Simulation summary

hydroxylated (101) face of α-cristobalite SiO$_{2}$ with 4.9 OH nm⁻² present as single silanols, band of the Si-O stretch of OH bonded to Si (mixed with the motion of the slab's own bonds; 3 modes per cell) at the reacting site after the step O-HfCl3* + O → O-HfOCl2* + Cl (earlier: HfCl4 binds at O-H and loses Cl as HCl), cell area 1.6 nm² by r2SCAN+rVV10 (remark: not checked against measurements; the product may have lower forms) => IR intensity per cell from the dynamic dipole normal to the surface 12 km/mol
adsorbate-free Mo(110), surface Mo atom (bonded to H and 10 Mo, and to C and Pt of the adsorbate; 0.1 Å above the adsorbate-free surface's top heavy atom; one of 2 alike) beside intact adsorbed Pt(MeCp)Me3, surface coverage 0.89 nm⁻² by r2SCAN+rVV10 (remark: partly dissociated, with a bond stretched by over 18%) => length of the Mo–H bond 2.03 angstrom, d$_{min}$(Mo–Mo) 2.72 angstrom, length of the longest molybdenum–molybdenum bond 3.20 angstrom, distance from surface Mo to the bonded C atom of the adsorbate 2.50 angstrom, distance from surface Mo to the bonded Pt atom of the adsorbate 2.99 angstrom
hydroxylated m-HfO$_{2}$($\bar{1}$11) with terminal and bridging OH coverages of 2.3 and 2.3 nm⁻², Ta atom (in C6H19N3OTa; bonded to O and 3 N, and to 2 O of the surface) of the adsorbed product of the step O-Ta(NMe2)4* + H2O → O-Ta(NMe2)3(OH)* + HNMe2 (earlier: Ta(NMe2)5 binds at O-H and loses NMe2 as HNMe2), surface coverage 0.76 nm⁻² by r2SCAN on r2SCAN+rVV10 geometries (remark: the product may have lower forms) => Bader charge on Ta in the ground state 2.74 e, Bader charge of Ta with the core hole (hole charge included) 2.50 e, core-hole-induced increase in the adsorbate's Bader electron count (overestimates CT) 0.38
elemental ruthenium [P6$_{3}$/mmc], randomly distributed substitutional Ti on Ru sites, N$_{defects}$/N$_{sites}$ = 3.1/100 by LDA on PBEsol geometries => electronic density of states at the Fermi energy, N(E$_{F}$) 0.79 states/(eV atom)